Computed values

r²SCAN+U predicts that RhCoYb$_2$O$_6$ (C2/m, No. 12) has a splitting between the top valence band and the next same-spin band of 0.00 eV.